DFT results

InGaZnO₄ in the amorphous state, O atom (bonded to 2 In and 1 Ga; 3.25 Å from the defect) at an O vacancy (charge 0; the missing O was bonded to 2 In, 1 Ga and 1 Zn; nearest metals Ga at 1.4 Å, In at 2.0 Å, Zn at 2.5 Å, In at 2.7 Å and Zn at 3.2 Å) | LAK on r²SCAN geometries (remark: such values missed their lab check; a learned potential made the glass) | ¹⁷O quadrupole coupling constant (C_Q) 5.51 MHz